First-principles data

[r2SCAN] Ta3Ru5B2 [P4/mbm], interstitial C: binding energy Eb of one inserted C atom = -1.81 eV, ΔV_rel(C_i) = 8.2 Å^3, change in the cell's net magnetic moment due to a single carbon interstitial = 0.00 μ_B
[r2SCAN] tetragonal TiVC [I-42d, #122], C(i) center: binding energy Eb of one inserted C atom = 0.76 eV, ΔV_rel(C_i) = 1.7 Å^3, change in the cell's net magnetic moment due to a single carbon interstitial = 0.00 μ_B
[r2SCAN] TaNbC [P3m1], interstitial C: binding energy Eb of one inserted C atom = 0.42 eV, ΔV_rel(C_i) = 3.5 Å^3, change in the cell's net magnetic moment due to a single carbon interstitial = 0.00 μ_B
[r2SCAN] monoclinic Ti2GeSi [P2_1/m, #11], C(i) center: binding energy Eb of one inserted C atom = -1.53 eV, ΔV_rel(C_i) = 6.5 Å^3, change in the cell's net magnetic moment due to a single carbon interstitial = 0.00 μ_B
[r2SCAN] cubic ScZr3N [Pm-3m, #221], C(i) center: binding energy Eb of one inserted C atom = 1.61 eV, ΔV_rel(C_i) = 5.3 Å^3, change in the cell's net magnetic moment due to a single carbon interstitial = 0.00 μ_B
[r2SCAN] monoclinic Ta5Rh [C2/m, #12], C(i) center: binding energy Eb of one inserted C atom = 0.55 eV, ΔV_rel(C_i) = 8.5 Å^3, change in the cell's net magnetic moment due to a single carbon interstitial = 0.00 μ_B
[r2SCAN] cubic Zr6In2N [Fm-3m, #225], C(i) center: binding energy Eb of one inserted C atom = 2.81 eV, ΔV_rel(C_i) = 4.9 Å^3, change in the cell's net magnetic moment due to a single carbon interstitial = -4.48 μ_B
[r2SCAN] tetragonal Ta11V4 [P4_2/mnm, #136], C(i) center: binding energy Eb of one inserted C atom = 0.53 eV, ΔV_rel(C_i) = 6.1 Å^3, change in the cell's net magnetic moment due to a single carbon interstitial = 0.00 μ_B
[r2SCAN] rhombohedral Ta2Al4C5 [R-3m, #166], C(i) center: binding energy Eb of one inserted C atom = -3.75 eV, ΔV_rel(C_i) = 3.4 Å^3, change in the cell's net magnetic moment due to a single carbon interstitial = 0.00 μ_B
[r2SCAN] SrAl2O4 [P63], interstitial C: binding energy Eb of one inserted C atom = -5.35 eV, ΔV_rel(C_i) = 9.6 Å^3, change in the cell's net magnetic moment due to a single carbon interstitial = 0.00 μ_B
[r2SCAN] tetragonal HfTi4N4 [I4/m, #87], C(i) center: binding energy Eb of one inserted C atom = 1.77 eV, ΔV_rel(C_i) = 2.0 Å^3, change in the cell's net magnetic moment due to a single carbon interstitial = 0.00 μ_B
[r2SCAN] TaGe [P213], interstitial C: binding energy Eb of one inserted C atom = -2.30 eV, ΔV_rel(C_i) = 7.8 Å^3, change in the cell's net magnetic moment due to a single carbon interstitial = 0.00 μ_B